Task: estimate the r²SCAN ΔSCF on r²SCAN+rVV10 geometries result for a Si atom (bonded to 4 F, and to O of the surface) of intact adsorbed SiF4 on aminated m-HfO₂(001) surface with bridging NH₂ and bridging OH coverages of 3.8 and 3.8 nm⁻², respectively (surface concentration Γ = 0.95 nm⁻²) (remark: not checked against measurements; the surface is metastable, as it has a lower form).
Answer: Si 2p3/2 chemical shift referenced to the silicon atom bonded to 4 F in the free SiF₄ molecule -3.76 eV, Si 2p3/2 CLS in the initial-state approximation, relative to Si bonded to 4 F in an isolated SiF₄ molecule -1.72 eV and core-hole screening part of the Si 2p3/2 CLS relative to Si coordinated to 4 F in an isolated SiF₄ molecule -2.04 eV

Task: estimate the r²SCAN ΔSCF on r²SCAN+rVV10 geometries result for a Si atom (in a molecule with no bond to the surface; bonded to N and 3 C) of intact adsorbed SiMe3(NMe2) on a-Si₃N₄ surface at coverages of 4.3 nm⁻² for NH₂ and 4.3 nm⁻² for NH (surface concentration Γ = 0.86 nm⁻²) (remark: not checked against measurements; one small patch, and a learned potential made the glass; the surface is metastable, as it has a lower form).
Answer: ΔBE(Si 2p3/2) vs. Si bonded to N and 3 C in Me3SiNMe2(g) -0.60 eV, Si 2p3/2 initial-state CLS relative to the Si bonded to N and 3 C in the free SiMe3(NMe2) molecule 0.27 eV and silicon 2p3/2 shift, final-state (screening) part, relative to Si bonded to N and 3 C in gaseous dimethylaminotrimethylsilane -0.87 eV